Computed values

Task: estimate the r²SCAN+rVV10 result for the reaction Si-O + H2O → Si-OH + H-O of one molecule with one Si-O bond in amorphous SiO2 of ordinary density, built by bond switching (at one 1.6 Å bond picked as typical, with the attacked Si bonded to 4 O, and the leaving O to 2 Si at an angle of 156° to the bond) (remark: this method missed its lab check on reaction energies; the glass is a bond-switching model).
Answer: reaction free energy (25 °C, 1 bar of each gas) 0.90 eV, reaction free energy (400 °C, 1 bar of each gas) 1.49 eV and reaction free energy (900 °C, 1 bar of each gas) 2.23 eV

Q: What does r²SCAN+rVV10 give for the reaction Si-N + H2 → Si-H + H-N of one molecule with one Si-N bond in amorphous SiOCN with 11 at.% H (Si40O40N18C10H14 model) (one typical site, r(Si–N) = 1.71 Å, CN of attacked Si = 1 O + 3 N, CN of leaving N = 3 Si, θ(Si–N–Si) = 117°, 135° from the reacting bond) (remark: this method missed its lab check on reaction energies; the glass is a bond-switching model; the attacked bond doesn't fully break)?
A: The reaction free energy (25 °C, 1 bar of each gas) is 2.69 eV, the reaction free energy (400 °C, 1 bar of each gas) is 3.21 eV and the reaction free energy (900 °C, 1 bar of each gas) is 3.93 eV.

Q: What does r²SCAN+rVV10 give for the reaction Si-H + CH3OH → Si-OCH3 + H2 of one molecule with one Si-H bond in a-SiN:H with 20 at.% H (Si44N62H26 model) (one 1.47 Å bond sampled as typical, leaving H initially bonded to 1 Si, attacked Si lying 1.47 Å from its H neighbour and 1.69, 1.70 and 1.71 Å from its three N neighbours) (remark: this method missed its lab check on reaction energies; the glass is a bond-switching model)?
A: The ΔG_rxn (25 °C, gas-phase byproduct, each gas at 1 bar) is -0.41 eV, the ΔG_rxn (400 °C, gas-phase byproduct, each gas at 1 bar) is -0.16 eV and the ΔG_rxn (900 °C, gas-phase byproduct, each gas at 1 bar) is 0.11 eV.

Q: What does r²SCAN+rVV10 give for the reaction Si-C + HCl → Si-Cl + H-C of one molecule with one Si-C bond in Si32C16O48H32 supercell representing OSG (SiCOH) with one CH2 bridge per three oxygen bridges (attack at the Si of one SiO1C3 unit, 1.9 Å bond picked for low final-state energy, leaving C attached to 2 H and 2 Si at 108°, 109° and 117° to this bond) (remark: this method missed its lab check on reaction energies; the glass is a bond-switching model)?
A: The reaction free energy (25 °C, 1 bar of each gas) is -0.52 eV, the reaction free energy (400 °C, 1 bar of each gas) is 0.02 eV and the reaction free energy (900 °C, 1 bar of each gas) is 0.71 eV.

Task: estimate the r²SCAN+rVV10 result for the reaction Mg-O + H2O → Mg-OH + H-O of one molecule with one Mg-O bond in a-MgSiO3 (attack at Mg in 6-fold O coordination, breaking a typical 2.35 Å bond to O, which has 1 Si and 3 Mg nearest neighbors and bond angles of 79°, 113° and 126° with that bond) (remark: this method missed its lab check on reaction energies; a learned potential made the glass; other bonds change too; the search is unsure in glasses with a metal; the molecule falls apart with no barrier).
Answer: reaction free energy (25 °C, 1 bar of each gas) 0.82 eV, reaction free energy (400 °C, 1 bar of each gas) 1.48 eV and reaction free energy (900 °C, 1 bar of each gas) 2.34 eV

Task: estimate the r²SCAN+rVV10 result for the reaction Si-N + HF → Si-F + H-N of one molecule with one Si-N bond in Si52N56H16 model of Si-rich a-SiN:H with 13% hydrogen content (single site chosen for low TS energy: bond length 1.75 Å, attacked Si bound to 3 N and 1 Si, leaving N bound to 3 Si, Si–N–Si angles of 113° and 116° to the reacting bond) (remark: this method missed its lab check on reaction energies; the glass is a bond-switching model; the attacked bond doesn't fully break).
Answer: reaction free energy (25 °C, 1 bar of each gas) -0.36 eV, reaction free energy (400 °C, 1 bar of each gas) 0.22 eV and reaction free energy (900 °C, 1 bar of each gas) 0.97 eV

Q: What does r²SCAN+rVV10 give for the reaction Zr-O + NH3 → Zr-NH2 + H-O of one molecule with one Zr-O bond in a-ZrO2 (for one 2.03 Å Zr–O bond chosen for its low-energy transition state, attacked Zr coordinated by 7 O, leaving O by 3 Zr, Zr–O–Zr angles 106° and 110° to that bond) (remark: this method missed its lab check on reaction energies; a learned potential made the glass; other bonds change too; the search is unsure in glasses with a metal; the attacked bond doesn't fully break)?
A: The reaction free energy (25 °C, 1 bar of each gas) is 0.52 eV, the reaction free energy (400 °C, 1 bar of each gas) is 1.18 eV and the reaction free energy (900 °C, 1 bar of each gas) is 2.00 eV.

Task: estimate the r²SCAN+rVV10 result for the reaction Si-O + HF → Si-F + H-O of one molecule with one Si-O bond in amorphous SiO2 with one OH group to six Si (modelled as Si36O75H6) (at one 1.62 Å bond picked as typical, with the attacked Si bonded to 4 O, and the leaving O to 2 Si at an angle of 142° to the bond) (remark: this method missed its lab check on reaction energies; the glass is a bond-switching model).
Answer: reaction free energy (25 °C, 1 bar of each gas) 0.33 eV, reaction free energy (400 °C, 1 bar of each gas) 0.89 eV and reaction free energy (900 °C, 1 bar of each gas) 1.61 eV

Q: What does r²SCAN+rVV10 give for the reaction Si-F + H2 → Si-H + HF of one molecule with one Si-F bond in Si36F8O68 model of FSG (SiOF) containing 7 atom % F (for one 1.59 Å bond picked to give a low-energy transition state, where F bonded to 1 Si is displaced from a four-coordinate Si (F at 1.59 Å, O at 1.60, 1.60 and 1.62 Å)) (remark: this method missed its lab check on reaction energies; the glass is a bond-switching model)?
A: The ΔG_rxn (25 °C, gas-phase byproduct, each gas at 1 bar) is 1.53 eV, the ΔG_rxn (400 °C, gas-phase byproduct, each gas at 1 bar) is 1.45 eV and the ΔG_rxn (900 °C, gas-phase byproduct, each gas at 1 bar) is 1.37 eV.

Task: estimate the r²SCAN+rVV10 result for the reaction Si-Si + HF → Si-F + H-Si of one molecule with one Si-Si bond in amorphous SiOₓ with x = 1.5 (modelled as Si44O66) (at one 2.34 Å bond picked as typical, with the attacked Si bonded to 2 O and 2 Si, and the leaving Si to 4 Si at angles of 96°, 97° and 104° to the bond) (remark: this method missed its lab check on reaction energies; the glass is a bond-switching model).
Answer: reaction free energy (25 °C, 1 bar of each gas) -0.40 eV, reaction free energy (400 °C, 1 bar of each gas) 0.18 eV and reaction free energy (900 °C, 1 bar of each gas) 0.92 eV

Q: What does r²SCAN+rVV10 give for the reaction Ti-O + H2O → Ti-OH + H-O of one molecule with one Ti-O bond in a-TiO2 (one typical bond, r = 2.02 Å, θ(Ti–O–Ti) = 101°/138° to it, nearest neighbors of attacked Ti: 6 O, of leaving O: 3 Ti) (remark: this method missed its lab check on reaction energies; a learned potential made the glass; other bonds change too; the search is unsure in glasses with a metal; the attacked bond doesn't fully break)?
A: The reaction free energy (25 °C, 1 bar of each gas) is 1.26 eV, the reaction free energy (400 °C, 1 bar of each gas) is 1.90 eV and the reaction free energy (900 °C, 1 bar of each gas) is 2.73 eV.

Task: estimate the r²SCAN+rVV10 result for the reaction Si-C + H2 → Si-H + H-C of one molecule with one Si-C bond in hydrogenated amorphous silicon carbonitride (SiCN:H) with 39% H (modelled as Si36N22C28H54) (at one 1.92 Å bond picked as typical, with the attacked Si bonded to 2 N and 2 C, and the leaving C to 4 Si at angles of 98°, 106° and 108° to the bond) (remark: this method missed its lab check on reaction energies; the glass is a bond-switching model).
Answer: reaction free energy (25 °C, 1 bar of each gas) 1.81 eV, reaction free energy (400 °C, 1 bar of each gas) 2.32 eV and reaction free energy (900 °C, 1 bar of each gas) 3.02 eV

Task: estimate the r²SCAN+rVV10 result for the reaction P-O + H2O → P-OH + H-O of one molecule with one P-O bond in BPSG (Si28B6P4O75 model, Si:B:P = 14:3:2) (attack on P with 4 O ligands, at one bond of length 1.57 Å selected for a low TS, leaving O attached to 1 P and 1 Si at 128° relative to the bond) (remark: this method missed its lab check on reaction energies; the glass is a bond-switching model).
Answer: reaction free energy (25 °C, 1 bar of each gas) 0.23 eV, reaction free energy (400 °C, 1 bar of each gas) 0.84 eV and reaction free energy (900 °C, 1 bar of each gas) 1.61 eV

Task: estimate the r²SCAN+rVV10 result for the reaction Si-C + NH3 → Si-NH2 + H-C of one molecule with one Si-C bond in amorphous SiBCN with 8 at.% H (Si28B24N54C8H10 model) (at one 1.77 Å bond picked for a low transition state and for a low product, with the attacked Si bonded to 2 N and 1 C, and the leaving C to 1 B and 2 Si at angles of 110° and 117° to the bond) (remark: this method missed its lab check on reaction energies; the glass is a bond-switching model; other bonds change too; this glass's gap and easiest reactions may be those of defects; the attacked bond doesn't fully break).
Answer: reaction free energy (25 °C, 1 bar of each gas) -1.98 eV, reaction free energy (400 °C, 1 bar of each gas) -1.32 eV and reaction free energy (900 °C, 1 bar of each gas) -0.50 eV

Q: What does r²SCAN+rVV10 give for the reaction Hf-O + HCl → Hf-Cl + H-O of one molecule with one Hf-O bond in a-HfSiO4 (one site picked for a low-lying product, d(Hf–O) = 1.95 Å, ∠Hf–O–Hf = 107°, attacked Hf bound to 6 O, leaving O to 2 Hf) (remark: this method missed its lab check on reaction energies; a learned potential made the glass; other bonds change too; the search is unsure in glasses with a metal; the molecule splits at another bond first; the attacked bond doesn't fully break)?
A: The reaction free energy (25 °C, 1 bar of each gas) is -0.90 eV, the reaction free energy (400 °C, 1 bar of each gas) is -0.35 eV and the reaction free energy (900 °C, 1 bar of each gas) is 0.35 eV.

Q: What does r²SCAN+rVV10 give for the reaction Si-O + HF → Si-F + H-O of one molecule with one Si-O bond in OSG (SiCOH) with two methyl groups per three Si atoms (modeled as Si27C18O45H54) (for one 1.63 Å Si–O bond selected for low transition-state energy, attacked Si coordinated by 3 O and 1 C, leaving O by 2 Si, Si–O–Si angle 134°) (remark: this method missed its lab check on reaction energies; the glass is a bond-switching model)?
A: The reaction free energy (25 °C, 1 bar of each gas) is 0.10 eV, the reaction free energy (400 °C, 1 bar of each gas) is 0.65 eV and the reaction free energy (900 °C, 1 bar of each gas) is 1.34 eV.

Task: estimate the r²SCAN+rVV10 result for the reaction Si-CH3 + H2 → Si-H + CH4 of one molecule with one Si-CH3 bond in hydrogenated amorphous silicon carbide (SiC:H) with 42% H (modelled as Si40C44H60) (at one 1.88 Å bond picked as typical, with the attacked Si bonded to 4 C, and the leaving C to 3 H and 1 Si at angles of 109°, 112° and 113° to the bond) (remark: this method missed its lab check on reaction energies; the glass is a bond-switching model).
Answer: ΔG_rxn (25 °C, gas-phase byproduct, each gas at 1 bar) -0.06 eV, ΔG_rxn (400 °C, gas-phase byproduct, each gas at 1 bar) -0.13 eV and ΔG_rxn (900 °C, gas-phase byproduct, each gas at 1 bar) -0.17 eV

Task: estimate the r²SCAN+rVV10 result for the reaction Si-N + H2 → Si-H + H-N of one molecule with one Si-N bond in a-Si3N4 (one typical bond, r = 1.74 Å, θ(Si–N–Si) = 93°/145° to it, nearest neighbors of attacked Si: 4 N, of leaving N: 3 Si) (remark: this method missed its lab check on reaction energies; a learned potential made the glass; the attacked bond doesn't fully break).
Answer: reaction free energy (25 °C, 1 bar of each gas) 1.73 eV, reaction free energy (400 °C, 1 bar of each gas) 2.25 eV and reaction free energy (900 °C, 1 bar of each gas) 2.95 eV

Task: estimate the r²SCAN+rVV10 result for the reaction As-Se + H2O → As-OH + H-Se of one molecule with one As-Se bond in a-As2Se3 (scission of a representative 2.43 Å bond, with 3 Se around the attacked arsenic and 2 As subtending 98° at the leaving selenium) (remark: this method missed its lab check on reaction energies; a learned potential made the glass).
Answer: reaction free energy (25 °C, 1 bar of each gas) 1.10 eV, reaction free energy (400 °C, 1 bar of each gas) 1.63 eV and reaction free energy (900 °C, 1 bar of each gas) 2.29 eV

Q: What does r²SCAN+rVV10 give for the reaction B-N + HF → B-F + H-N of one molecule with one B-N bond in a-BN (sp²) (for one 1.46 Å B–N bond chosen for its low-energy transition state, attacked B coordinated by 3 N, leaving N by 3 B, B–N–B angles 95° and 139° to that bond) (remark: this method missed its lab check on reaction energies; the glass is a bond-switching model; other bonds change too)?
A: The reaction free energy (25 °C, 1 bar of each gas) is -1.74 eV, the reaction free energy (400 °C, 1 bar of each gas) is -1.13 eV and the reaction free energy (900 °C, 1 bar of each gas) is -0.32 eV.

Task: estimate the r²SCAN+rVV10 result for the reaction In-O + H2O → In-OH + H-O of one molecule with one In-O bond in a-In2O3 (one site selected for a low-lying transition state and product, d(In–O) = 2.07 Å, ∠In–O–In = 90° and 143° involving this bond, attacked In with 5 O neighbors, leaving O with 3 In) (remark: this method missed its lab check on reaction energies; a learned potential made the glass; other bonds change too; the search is unsure in glasses with a metal; the attacked bond doesn't fully break).
Answer: reaction free energy (25 °C, 1 bar of each gas) -0.05 eV, reaction free energy (400 °C, 1 bar of each gas) 0.62 eV and reaction free energy (900 °C, 1 bar of each gas) 1.49 eV

Q: What does r²SCAN+rVV10 give for the reaction P=O + NH3 → P(NH2)-OH of one molecule with one P=O bond in PSG with a cation fraction P/(P + Si) of 1/9 (model Si32P4O74) (for one 1.45 Å P=O bond chosen for a low-energy transition state, attacked P bonded to 4 O, double-bonded O to 1 P) (remark: this method missed its lab check on reaction energies; the glass is a bond-switching model)?
A: The reaction free energy (25 °C, 1 bar of each gas) is 0.93 eV, the reaction free energy (400 °C, 1 bar of each gas) is 1.55 eV and the reaction free energy (900 °C, 1 bar of each gas) is 2.33 eV.

Q: What does r²SCAN+rVV10 give for the reaction La-O + NH3 → La-NH2 + H-O of one molecule with one La-O bond in a-LaAlO3 (attack at La in 6-fold O coordination, breaking a typical 2.45 Å bond to O, which has 1 Al and 3 La nearest neighbors and bond angles of 99°, 112° and 121° with that bond) (remark: this method missed its lab check on reaction energies; a learned potential made the glass; other bonds change too; the search is unsure in glasses with a metal; the attacked bond doesn't fully break)?
A: The reaction free energy (25 °C, 1 bar of each gas) is 2.21 eV, the reaction free energy (400 °C, 1 bar of each gas) is 2.85 eV and the reaction free energy (900 °C, 1 bar of each gas) is 3.67 eV.

Q: What does r²SCAN+rVV10 give for the reaction Ta-O + NH3 → Ta-NH2 + H-O of one molecule with one Ta-O bond in a-Ta2O5 (one site chosen for a low-lying TS, d(Ta–O) = 2.04 Å, ∠Ta–O–Ta = 110°, 6 O on the attacked Ta, 2 Ta on the leaving O) (remark: this method missed its lab check on reaction energies; a learned potential made the glass; other bonds change too; the search is unsure in glasses with a metal; the attacked bond doesn't fully break)?
A: The reaction free energy (25 °C, 1 bar of each gas) is 0.46 eV, the reaction free energy (400 °C, 1 bar of each gas) is 1.07 eV and the reaction free energy (900 °C, 1 bar of each gas) is 1.83 eV.